Computed values

Q: What does ωB97X-D3(BJ) give for the initial complex [V(N(CH<sub>3</sub>)<sub>2</sub>)4, H] of the gas-phase abstraction channel giving V(CH<sub>3</sub>NCH<sub>2</sub>)(N(CH<sub>3</sub>)<sub>2</sub>)3 + H<sub>2</sub> (triplet state)?
A: The scissile C–H bond distance is 1.10 Å, the Mayer bond order of the C–H bond broken in the reaction is 0.94, the H–H distance (bond formed in the reaction) is 2.91 Å and the MBO(H–H) for the bond made in the reaction is 0.00.

Q: What does DFT-PBEsol give for antipolar orthorhombic (Pbca) Hf0.5Zr0.5O2 with Zn on 6.25% of the cation sites and W on 6.25% of the cation sites (stress-free, one quasi-random Hf14Zr14Zn2W2O64 cell) (remark: not checked against measurements)?
A: The calculated energy gap (counting any defect levels) is 2.45 eV.

Task: estimate the DD-r2SCAN result for the vacancy–Mg complex (V<sub>O</sub>–Mg<sub>Hf</sub>) in baddeleyite-type hafnium(IV) oxide (3-fold Hf-coordinated O site, mean distance 2.08 Å, total magnetic moment 0 μB for q = 0 and 1 μB for q = -1, metastable configuration for q = 0).
Answer: ΔQ (0/-1) 3.32 amu^½ Å and largest single-atom relaxation between charge states 0 and -1 0.16 Å

Q: What does PBEsol on r2SCAN+rVV10 geometries give for an orthorhombic (Pca2_1) HfO<sub>2</sub>(111) ferroelectric capacitor with Ru(0001) electrodes at zero bias (6 cation planes thick, hcp Ru strained to fit the film, abrupt single-domain model, polarization counted from cubic fluorite, with 1/2 O removed and 1/2 F added for each outermost cation at its top interface) (remark: not checked against measurements; such voltages were far off in lab checks, mostly with the wrong sign)?
A: The built-in potential at zero displacement field (top minus bottom electron barrier) is -0.15 V.

Task: estimate the DFT-HSE06 result for the Mo–Al complex (Mo<sub>In</sub>–Al<sub>In</sub>) in bixbyite diindium trioxide (ground-state structure at each charge state q) (remark: the supercell may bias an open shell's anisotropy; not checked against measurements).
Answer: (+2/+1) charge transition level above the VBM at -1.5% hydrostatic volume change 2.352 eV, (+2/+1) charge transition level above the VBM at +1.5% hydrostatic volume change 2.466 eV, (+2/+1) transition level above the valence band maximum under -2% biaxial (001) in-plane strain, for the lowest-energy orientation 2.325 eV, Fermi level above E<sub>V</sub> at which the stable charge state changes between +2 and +1, for the lowest-energy defect orientation at -1% strain under uniaxial stress along [110] 2.407 eV and Fermi level above E<sub>V</sub> at which the stable charge state changes between +2 and +1, for the lowest-energy defect orientation at +1% strain under uniaxial stress along [110] 2.430 eV

Q: What does optB88-vdW//rev-vdW-DF2 give for RhCp(CO)2 adsorbed on Rh(111) precovered with 7.6 CO per nm² (surface cell area 1.57 nm²) (remark: the same calculation in rev-vdW-DF2 missed its lab check on clean surfaces; it may split as it lands)?
A: The adsorption energy difference from the bare surface (positive if weaker) is 0.27 eV.

Q: What does DFT-r2SCAN give for a near-interface Ga dangling bond with three N back-bonds at SiO<sub>2</sub> on both polar faces of GaN (0.7 Å into the GaN from interface 1, the Ga face, (0001), of GaN against SiO2, total charge 0, reaction: Ga-Cl + H2O → Ga-OH + HCl) (remark: one path at one site in one model; only H's modes are counted, with one too many at the saddle; not checked against measurements)?
A: The vibrational zero-point term in the forward activation barrier for ¹H is -0.093 eV, the ZPE correction to E<sub>a</sub>,fwd with D in place of H is -0.066 eV, the zero-point shift of the backward barrier, protium is -0.006 eV, the zero-point shift of the backward barrier, ²H is -0.004 eV, the ZPE(final state) − ZPE(initial state), H isotope is -0.087 eV and the ZPE correction to the reaction energy (D) is -0.062 eV.

Task: estimate the DFT-r2SCAN result for a Mn-for-Ga substitution (Mn<sub>Ga</sub>) in luzonite-type Ga<sub>3</sub>AlAs<sub>4</sub> (chemically ordered alloy).
Answer: unpaired electron number in the q = 0 state 4, unpaired electron number in the q = -1 state 5, on-site magnetic moment of Mn in the 0 charge state, integrated over the PAW sphere 3.95 Bohr magnetons and on-site magnetic moment of Mn in the -1 charge state, integrated over the PAW sphere 4.24 Bohr magnetons

Q: What does DFT-r2SCAN give for the (10-10) surface of MoP (space group P-6m2) (WC-type structure, 16.8 Å slab, cut between atomic planes 1.87 Å apart, with P outermost on one side and Mo on the other, reconstructed in a cell of 6.36 × 6.47 Å, on the side cut with Mo outermost, for the outermost P atom) (remark: r2SCAN probably overstates the clean faces' magnetism)?
A: The partial charge from Bader analysis is -0.61 e and the nearest P–Mo separation is 2.447 Å.

Q: What does DFT-r2SCAN give for interstitial H near the interface of Al2SiO5 on GaN(0001) (0.3 Å into the GaN from interface 2, the N face, (000-1), of GaN against Al2SiO5, bonded to 1 N at charge +1, bonded to 1 Si at charge -1) (remark: one site in one model; one charge is only metastable; the H stays a proton, with its electrons on the stack's own atoms; the same calculation in HSE06 missed its lab check)?
A: The +1/0 CTL relative to the GaN VBM is 3.13 eV.

Q: What does DFT-r2SCAN give for a Zn atom (bonded to 5 O; 3.68 Å from the defect) at an O vacancy holding two H (charge +2; as one H on metal and a hydroxyl; the missing O was bonded to 1 In, 1 Ga and 2 Zn; nearest metals Ga at 1.9 Å, Zn at 2.0 Å, In at 2.6 Å, Ga at 3.3 Å and Zn at 3.5 Å) in amorphous oxide with a metal composition of In:Ga:Zn = 1:1:4 (remark: such values missed their lab check; a learned potential made the glass; the structure isn't a minimum in HSE06)?
A: The ⁶⁷Zn C_Q is 14.5 MHz and the EFG asymmetry parameter η is 0.88.

Q: What does r2SCAN+rVV10 give for the band of the bend of OH bonded to Ga (one mode per cell) at the reacting site after the step O-SiH2(NEt2)* + H2O → O-SiH2(OH)* + HNEt2 (earlier: SiH2(NEt2)2 binds at O-H and loses NEt2 as HNEt2) on amorphous InGaZnO<sub>4</sub> with 6.9 OH/nm² (cell area 1.2 nm²) (remark: such values missed their lab check in r2SCAN+rVV10; one small patch, and a learned potential made the glass; the product may have lower forms)?
A: The harmonic vibrational frequency is 837 cm⁻¹.

Q: What does DFT-HSE06 give for C_i near the a-HfO<sub>2</sub>/a-InGaZn<sub>4</sub>O<sub>7</sub> interface (1.1 Å into the amorphous InGaZn4O7 from interface 2, bonded to 3 O at charge +4, bonded to 1 In + 2 O at charge 0) (remark: one site in one model; not converged with the cell's size; an unsure charge correction; its depth differs with its charge; this method missed its lab check)?
A: The effective electron correlation energy, U_eff, of the defect in charge state +3 is -2.34 eV.

Q: What does r2SCAN-D4/SMD//B3LYP-D4 give for HF<sub>2</sub>⁻ attack on Ge(GeH<sub>3</sub>)(SiH<sub>3</sub>)<sub>2</sub>–H (molecular model of SiGe) in water with rupture of the Ge–H bond (reactants plus 3 explicit H2O, etchant conc. 1 M, direct non-adduct route) (remark: this method missed its lab check; ωB97M-V's barriers for Ge and SiGe are far above those from measured etch rates)?
A: The Gibbs free energy of activation ΔG‡ at 25 °C for the greatest climb from the reactants or any previously reached minimum is 125.1 kJ mol⁻¹ and the log₁₀(k<sub>TST</sub>/s⁻¹) per bond (25 °C, [etchant] = 1 M) is -9.1.

Q: What does LAK ΔSCF on r2SCAN geometries give for a Zn atom (neighbours O at 1.87, 1.92, 1.94 and 2.46 Å; nearest metal Ga at 2.82 Å; 2.81 Å from the defect) at interstitial H (charge +1; as a hydroxyl; nearest metals Ga at 2.3 Å, Ga at 2.5 Å, Ga at 2.5 Å, Ga at 2.7 Å and Zn at 2.8 Å) in a-Ga-Zn-O (cation ratio Ga:Zn = 2:1) (remark: not checked against measurements; a learned potential made the glass; includes a lasting rearrangement of the glass; without the cell's charged background, about 0.2 eV higher per unit of positive charge)?
A: The Zn 2p BE shift vs. mean Zn BE of the defect-free film is 0.62 eV.

Task: estimate the DFT-r2SCAN result for Al<sub>0.67</sub>Sc<sub>0.33</sub>N, layered hexagonal, buckling suppressed by constraint, cation-site dopants Zn (4.17%) and Si (4.17%) (relaxed lattice parameters and positions (zero stress), one Al<sub>28</sub>Sc<sub>16</sub>Si<sub>2</sub>Zn<sub>2</sub>N<sub>48</sub> SQS, no configurational averaging) (remark: not checked against measurements).
Answer: total energy relative to the wurtzite structure 95.2 meV per formula unit

Q: What does binary-encounter-Bethe (BEB) theory on G0W0 levels//ωB97X-D3(BJ) give for gaseous Si(NMe2)2(NEtMe) (name: bis(dimethylamido)(ethylmethylamido)silicon) (remark: not checked against measurements)?
A: The total cross section for ionization by electron impact at 50 eV is 31.3 Å², the total cross section for ionization by electron impact at 70 eV is 32.8 Å², the total cross section for ionization by electron impact at 100 eV is 31.7 Å², the total cross section for ionization by electron impact at 200 eV is 24.8 Å², the total cross section for ionization by electron impact at 500 eV is 14.4 Å² and the total cross section for ionization by electron impact at 1000 eV is 8.69 Å².

Task: estimate the RPBE//r2SCAN+rVV10 result for the etch step *OH + *OH → *O + H2O(g) (H2O forming from OH and a neighbouring OH; once the site has reacted with 2 HCl) on adsorbate-free rutile-type TiO<sub>2</sub>(110) (1.15 nm² surface cell) (remark: not checked against measurements; sensitive to the slab's thickness; the initial surface may have a lower form).
Answer: E<sub>a</sub> 1.15 eV and backward barrier from the adsorbed product state 0.88 eV

Q: What does transition-state theory on r2SCAN+rVV10 give for an isolated Al adatom at an Sb-alloyed A-type step edge on Al(111) (Sb in alternate edge sites) (remark: this method missed its lab check on barriers; the adatom is metastable, as it's lower once it enters or rearranges the surface; the added element's arrangement is assumed; the prefactor is assumed, and may be tenfold off; only a scale, as the barrier is under 3 kT)?
A: The step-edge exchange rate per path for adatom descent at 25 °C is 1.6e+12 s⁻¹, the step-edge exchange rate per path for adatom descent at 100 °C is 1.8e+12 s⁻¹, the step-edge exchange rate per path for adatom descent at 250 °C is 2.2e+12 s⁻¹ and the step-edge exchange rate per path for adatom descent at 400 °C is 2.5e+12 s⁻¹.

Task: estimate the r2SCAN+rVV10 result for a free-standing (100) film of 7 cation layers cut from rock salt (Fm-3m) MgO (3×3 cell, bare, doped with 1 Be for Mg per 79 Å² cell, dopants in the outermost cation layer) (remark: not checked against measurements).
Answer: average effective coordination number of Be 3.0, mean Be–ligand bond length 1.644 Å, average q<sub>Bader</sub>(Be) 1.74 e and mean Δ(bond vector) far from dopants 0.00 Å

Q: What does r2SCAN+rVV10//rev-vdW-DF2 give for *Mo(NH<sub>2</sub>)(CO)<sub>4</sub> → *Mo(NH<sub>2</sub>)(CO)<sub>3</sub> + *CO on β-Mo<sub>2</sub>N(001) (Mo/N-terminated) (remark: the same calculation in rev-vdW-DF2 missed its lab check; a ligand is bound by another atom than usual; the barrier may be far too high, as the path may not begin at the reactant's lowest pose)?
A: The E<sub>a</sub> from the adsorbed reactant is 0.54 eV.

Q: What does PBEsol at r2SCAN's lattice give for S on N's site next to Sc on Ga's site in wurtzite GaN (space group P63mc) (charge +1, C3v symmetry)?
A: The average distance between the defect S atom and 3 neighboring Ga atoms is 2.250 Å.

Q: What does rev-vdW-DF2//r2SCAN+rVV10 give for the removal of one surface atom as TiF(g) on reconstructed clean C54-TiSi<sub>2</sub>(001) after adsorption of 3.8 F per nm² (1.57 nm² surface cell) (remark: not checked against measurements; a rebuilt layer, which a real surface needn't reach; an upper bound)?
A: The lowest removal energy found among the sites, with any ligands supplied by the surface is 5.90 eV.

Task: estimate the PBEsol on r2SCAN geometries result for Au impurity in titanium monosilicide (space group No. 62) (chemical potentials bounded by the elemental phases or spontaneous vacancy formation, competing compounds not considered) (remark: not checked against measurements).
Answer: Ti-rich equilibrium activation enthalpy of interstitial diffusion, with its most stable site as the zero of energy 6.37 eV and Si-rich equilibrium activation enthalpy of interstitial diffusion, with its most stable site as the zero of energy 4.77 eV